{"compound": "Hf2Pd", "space_group": "I4/mmm", "measured": "a = 3.251, c = 11.061 Å (C11b)", "method": "PBEsol", "lattice constant a [Å]": 3.255, "c lattice constant [Å]": 10.60, "density ρ [g/cm^3]": 13.70, "⟨d_NN⟩ [Å]": 2.846}
{"compound": "AuBSe2", "space_group": "P3m1", "system": "ε_biax = -4.5% in the (0001) plane, all other strains zero", "method": "rSCAN", "DOS within ~0.2 eV of E_F [states/eV per atom]": 0.196}
{"compound": "HfSnO4", "space_group": "Cmmm", "system": "+2.4% uniaxial deformation along [001]", "method": "PBEsol", "volume [Å³ per atom]": 12.4}
{"compound": "germanium", "system": "two-dimensional crystal", "method": "PBEsol", "remark": "doubtful", "vacuum work function [eV]": 4.78}